DFT results

Q: What does DFT-r2SCAN give for an In atom (bonded to 6 O; 2.60 Å from the defect) at an O vacancy holding two H (charge +2; as one H on metal and a hydroxyl; the missing O was bonded to 1 In and 2 Ga; nearest metals Ga at 1.9 Å, Ga at 2.2 Å, In at 2.8 Å, In at 3.4 Å and In at 3.5 Å) in In-Ga-Zn oxide (amorphous, 3:1:1 metal atomic ratio) (remark: not checked against measurements; a learned potential made the glass; without the cell's charged background, about 0.2 eV higher per unit of positive charge; with the core hole its sign may differ)?
A: The initial-state In 1s core-level binding energy shift relative to the In average in the defect-free film is 0.22 eV and the In 1s BE shift (initial state only, same atom, defective minus pristine) is 0.43 eV.

Task: estimate the DFT-r2SCAN result for an In atom (bonded to 4 O; 2.78 Å from the defect) at interstitial H (charge -1; as H on metal; nearest metals In at 1.9 Å, In at 2.8 Å, In at 2.8 Å, In at 3.1 Å and In at 3.5 Å) in amorphous In2O3 (remark: not checked against measurements; a learned potential made the glass; usually not the lowest form at this charge; without the cell's charged background, about 0.2 eV higher per unit of positive charge; with the core hole its sign may differ).
Answer: initial-state In 1s core-level binding energy shift relative to the In average in the defect-free film 0.29 eV and In 1s BE shift (initial state only, same atom, defective minus pristine) -0.05 eV

Q: What does DFT-r2SCAN give for an In atom (bonded to 6 O; to 5 O without the defect; 3.52 Å from the defect) at interstitial H (charge -1; as a hydroxyl; nearest metals Zn at 2.3 Å, Zn at 2.6 Å, In at 2.7 Å, In at 2.7 Å and In at 3.0 Å) in amorphous In-Zn-O with In:Zn = 5:1 (remark: not checked against measurements; a learned potential made the glass; it may ionize in a larger cell; metals trap two of the electrons, and in HSE06 such forms are almost never as stable as charge +1; includes a lasting rearrangement of the glass; without the cell's charged background, about 0.2 eV higher per unit of positive charge; with the core hole its sign may differ)?
A: The initial-state In 1s core-level binding energy shift relative to the In average in the defect-free film is -0.19 eV and the In 1s BE shift (initial state only, same atom, defective minus pristine) is 0.04 eV.

Task: estimate the DFT-r2SCAN result for an In atom (with a share of the trapped electrons; neighbours O at 2.18, 2.19, 2.20 and 2.46 Å; nearest metal Zn at 2.54 Å; 3.93 Å from the defect) at interstitial H (charge -1; as a hydroxyl; nearest metals Zn at 2.3 Å, Zn at 2.5 Å, In at 2.6 Å, In at 2.6 Å and In at 2.8 Å) in amorphous In-Zn oxide (In:Zn = 1:2) (remark: not checked against measurements; a learned potential made the glass; it may ionize in a larger cell; metals trap two of the electrons, and in HSE06 such forms are almost never as stable as charge +1; includes a lasting rearrangement of the glass; without the cell's charged background, about 0.2 eV higher per unit of positive charge; with the core hole its sign may differ).
Answer: initial-state In 1s core-level binding energy shift relative to the In average in the defect-free film 0.03 eV and In 1s BE shift (initial state only, same atom, defective minus pristine) -0.48 eV